First-principles data

compound	space group	system	functional	remark	on-site magnetic moment of Au in the -1 charge state, integrated over the PAW sphere [μ_B]
Al₇BN₈	Cm, #8	Au(Al), an ordered alloy, on the 4b site with 4 N neighbours at a mean 1.90 Å	r²SCAN	the spin is unsure	0.26